Computed values

Calculations on ordered Mg₀.₆Zn₀.₄Te in I4̄m2, #119 ([001] axis strained uniaxially by +1.5%) with GGA-PBEsol yield an E_strain of 0.654 meV atom⁻¹ and a longitudinal stress in uniaxial tension (+) or compression (−) of 0.459 GPa.